Calculations on an O atom (bonded to 2 Ga and 1 Zn; 2.97 Å from the defect) at interstitial H (charge -1; as H on metal; nearest metals Zn at 1.7 Å, Ga at 1.7 Å, Ga at 3.1 Å, In at 3.4 Å and In at 3.4 Å) in amorphous-phase InGaZnO4 with HSE06 on r²SCAN geometries (remark: such values missed their lab check; a learned potential made the glass; usually not the lowest form at this charge; includes a lasting rearrangement of the glass) yield a C_Q(¹⁷O) of 3.67 MHz.
Calculations on an O atom (bonded to 1 In, 1 Ga and 1 Zn; 2.66 Å from the defect) at an O vacancy holding one H (charge -1; as H on metal; the missing O was bonded to 2 In and 2 Zn; nearest metals In at 1.7 Å, Zn at 1.9 Å, Zn at 2.0 Å, Zn at 2.6 Å and Zn at 3.3 Å) in amorphous indium gallium zinc oxide with an atomic ratio of In:Ga:Zn = 1:1:2 with HSE06 on r²SCAN geometries (remark: such values missed their lab check; a learned potential made the glass; it may ionize in a larger cell; metals trap two of the electrons, and in HSE06 such forms are almost never as stable as charge +1; includes a lasting rearrangement of the glass) yield a C_Q(¹⁷O) of 5.00 MHz.